DFT (r2SCAN) run on carborundum in P6₃mc, 6H polytype, in tension along [2-1-10], other stresses relaxed finished: minimum eigenvalue of the acoustic tensor at 22.5% tensile strain = 37.6 GPa